dissociation of adsorbed CH3OH into adsorbed CH3 and OH on Mo(110) with 2.3 cyclopentadienyl (Cp) per nm² already adsorbed, A = 1.75 nm² | RPBE//rev-vdW-DF2 (remark: the reactant is unbound in this method, so this means little) | energy barrier for the surface reaction from the adsorbed initial state: 0.95 eV
O3 on the fluorinated MgO(111) surface (bridging F, 13.1 per nm²), intact molecule, surface coverage 1.09 nm^-2 | rev-vdW-DF2//r2SCAN+rVV10 (remark: not checked against measurements) | adsorption energy (negative if bound): -0.12 eV
chlorinated rutile TiO2(110), with 2.6 terminal Cl and 2.6 bridging Cl per nm², C atom (bonded to 3 H and C) of intact adsorbed EtSH, coverage 0.87 per nm² | r2SCAN on r2SCAN+rVV10 geometries | Bader effective charge of carbon in the ground state: 0.06 e | net Bader charge of the core-ionized carbon atom, core-hole charge included: -1.10 e | adsorbate Bader electron gain in the core-hole state (overstates charge transfer): 0.14
monoclinic ZrO2 (P21/c), Ti on Zr's site, net spin 0 μB at charge 0 and 1 μB at charge -1 | HISS (remark: such values missed their lab check) | vertical luminescence energy for conduction-band electron capture, initial defect charge 0: 1.05 eV | vertical optical transition energy for electron ionization at q = -1: 3.37 eV
PtF6 + CH3CH2OH → Pt(CH3CH2O)F5 + HF (gas-phase protonolysis) | ωB97M-V//ωB97X-D3(BJ) (remark: this method missed its lab check on activation energies; strong spin-orbit coupling is left out) | enthalpy of the transition state at 298 K relative to the separated reactants for step 2 of 2 on the triplet pathway: -64.4 kJ mol⁻¹
bare cubic TaN(100), distorted, C atom (bonded to 3 H and C; one of 2 alike) of intact adsorbed iPrOH, coverage 0.65 per nm² | RPBE ΔSCF on r2SCAN+rVV10 geometries (remark: not checked against measurements; the thin slab distorts; the surface is metastable, as it has a lower form; the slab is probably too thin, so it may be 0.4 eV off; the hole is probably overscreened in this small cell) | core-level C 1s binding-energy shift (relative to C bonded to 3 H and C in gaseous iPrOH, a mean over 2 such atoms, after adding the adsorbate-free surface's work function): -1.20 eV
reaction Rh(acac)(CO)2* → Rh(acac)(CO)* + CO* on Rh(111) precovered with 7.6 CO per nm², 1.57 nm² cell, acac: acetylacetonate | rev-vdW-DF2 (remark: this method missed its lab check on clean surfaces' barriers) | energy barrier for the surface reaction from the adsorbed initial state: 0.30 eV | energy of the activated complex relative to the reactant in the gas phase: -2.08 eV | ΔΔE_TS (covered − clean, each vs. gas phase): 0.95 eV
SiO2/4H-SiC(11-20), C atom (bonded to 3 Si at 1.77 to 1.78 Å; 2.1 Å from the defect's centre; 5.5 Å into the 4H-SiC from the interface) at a Si vacancy (charge -3; spin moment 1 μB; 3.8 Å into the 4H-SiC from the interface) in a stack | HSE06 ΔSCF (remark: atoms' shifts narrowly missed their lab check; one small model of the interface; the mean of any spin-split line) | EB(C 1s, with defect) − EB(C 1s, same atom without defect): -3.13 eV